First-principles data

crystal & symmetry & functional & remark & result \\
\hline
Zr2Ir2Zn & Immm & r2SCAN meta-GGA & - & stiffness coefficient c44 21.5 GPa; stiffness coefficient c55 30.0 GPa; stiffness coefficient c66 51.8 GPa \\
Ca2Zn3Ga4Si & P-4m2 & r2SCAN meta-GGA & - & unscreened Drude plasma frequency ħω_p 5.03 eV; lowest unscreened intraband plasma energy over electric-field directions 1.60 eV; ħω of the lowest plasmon 13.46 eV; total solar absorptance of an opaque surface 39 %; luminous transmittance of a 10 nm thick film 16 %; width of the hyperbolic frequency range 0.32 eV \\
Ag2PuCl6 & P42/mnm, #136 & r2SCAN+U & - & net magnetization 0.44 μ_B/atom \\
BaC2O4 & P-1, #2 & r2SCAN meta-GGA & - & band-gap shift per unit pressure -108 meV/GPa; theoretical band gap volume deformation potential 2.17 eV; bulk modulus of elasticity 20.0 GPa \\
ZrIr2Zn & P4/mmm, #123 & r2SCAN meta-GGA & - & closest Ir–Zn contact distance 2.69 Å; closest Zr–Ir contact distance 2.78 Å \\
BaPtAuZn2 & I4mm, #107 & r2SCAN meta-GGA & metallic, and in good metals electrons carry most of the heat & Wiedemann–Franz electronic thermal conductivity at 300 K 34 W/(m·K); bulk-to-shear modulus ratio 4.14; longitudinal sound velocity 3.09 km/s; transverse acoustic velocity 1.32 km/s; mean sound speed 1.49 km/s; Θ_D 159 K; minimum lattice thermal conductivity 0.41 W/(m·K) \\
NH4VO(PO4)·H2O & P21 & r2SCAN+U+rVV10 shifted to the HSE06 gap & - & n(0) 1.68; optical permittivity ε_opt 2.82; refractive index at 589 nm 1.70; long-wavelength refractive-index anisotropy 0.151; refractive-index anisotropy at 589 nm 0.162; constringence 44 \\
MnCrV4O12 & P1, #1 & r2SCAN+U & - & band-gap shift per unit pressure -9.3 meV/GPa; theoretical band gap volume deformation potential 0.64 eV; theoretical a_V (lowest direct gap) 0.85 eV; d ln μ/d ln V of the magnetic moment μ 0.05; bulk modulus of elasticity 68.2 GPa \\
Hf2NbB6 & P6/mmm, #191 & r2SCAN meta-GGA & - & absorptive part of the interband relative permittivity at 0.5 eV 30; absorptive part of the interband relative permittivity at 0.75 eV 28; absorptive part of the interband relative permittivity at 1 eV 22; absorptive part of the interband relative permittivity at 1.25 eV 19; absorptive part of the interband relative permittivity at 1.5 eV 14; absorptive part of the interband relative permittivity at 2 eV 12 \\
Rb2ReBr5F & I4mm, #107 & r2SCAN+rVV10 & - & site-averaged Re spin moment (incl. induced contributions) 3 Bohr magnetons \\
ScZr2NiCu2Al3 & Amm2, #38 & r2SCAN meta-GGA & - & ρλ along the worst axis 22.9 ×10⁻¹⁶ Ω m² \\
AgNb3Se6 & P63/mcm & r2SCAN meta-GGA & - & Ag 4d PDOS per atom integrated over occupied states 9.8; centre of gravity of the occupied Ag 4d states with respect to the Fermi energy -3.96 eV; Nb 4d PDOS per atom integrated over occupied states 4.1; centre of gravity of the occupied Nb 4d states with respect to the Fermi energy -2.71 eV; Se 4p PDOS per atom integrated over occupied states 4.4; centre of gravity of the occupied Se 4p states with respect to the Fermi energy -3.26 eV \\
Ta2PtSe6 & C2/m & r2SCAN+rVV10 & - & closest Pt–Se contact distance 2.45 Å; closest Ta–Se contact distance 2.60 Å \\
Y3RhIr2ZnIn2 & Amm2, #38 & r2SCAN meta-GGA & - & avg. Bader vol. (Y) 15.0 Å³; avg. Bader vol. (Rh) 22.8 Å³; avg. Bader vol. (Ir) 28.6 Å³; avg. Bader vol. (Zn) 16.5 Å³; avg. Bader vol. (In) 21.0 Å³ \\
Cs2Li14Pb3O14 & Immm, #71 & r2SCAN shifted to the HSE06 gap & - & threshold energy for direct absorption of 1 per micrometer 3.63 eV; theoretical absorption onset energy minus bandgap 0.24 eV; threshold energy for direct absorption of 10 per micrometer 4.08 eV; direct contribution to the absorption coefficient at 589 nm 0.00 per μm; ideal solar cell efficiency for a 0.5 μm thick absorber with direct absorption only 0.7 % \\
Cs5RbH6 & C2/m, #12 & r2SCAN+rVV10 & - & theoretical smallest direct band-gap energy E_g,dir 2.61 eV \\
Ba2MgSn6 & P-3m1 & r2SCAN meta-GGA & - & V/N 30.4 Å³ per atom \\
Sr(SeH)Br & C2/m, #12 & HSE06 hybrid DFT & - & theoretical smallest direct band-gap energy E_g,dir 4.33 eV; theoretical band gap in the presence of spin-orbit coupling 4.28 eV \\
La5Au2O2 & Fmmm & r2SCAN+rVV10 & - & d ln μ/d ln V of the magnetic moment μ -0.65; bulk modulus of elasticity 72.2 GPa \\
TbInSnCl6 & P312, #149 & r2SCAN+rVV10 shifted to the HSE06 gap & 4f levels left out & threshold energy for direct absorption of 1 per micrometer 4.10 eV; theoretical absorption onset energy minus bandgap 0.07 eV; threshold energy for direct absorption of 10 per micrometer 4.50 eV; direct contribution to the absorption coefficient at 589 nm 0.00 per μm; ideal solar cell efficiency for a 0.5 μm thick absorber with direct absorption only 0.0 % \\
BaMg2Al2N4 & Cm, #8 & HSE06 hybrid DFT & - & theoretical smallest direct band-gap energy E_g,dir 3.57 eV; theoretical band gap in the presence of spin-orbit coupling 3.35 eV \\
SrCu2SnSe4 & I222 & r2SCAN+rVV10 & - & energy separation between the two highest valence bands 1.40 eV \\
(C6H8N2)(C6Br2F4) & P-1, #2 & r2SCAN+rVV10 & - & Br 4p PDOS per atom integrated over occupied states 4.9; occupied Br 4p band centre relative to the VBM -2.32 eV; F 2p PDOS per atom integrated over occupied states 5.2; occupied F 2p band centre relative to the VBM -6.08 eV \\
Ba10(PO4)6S & P-3 & HSE06 hybrid DFT & - & theoretical E_g 4.25 eV \\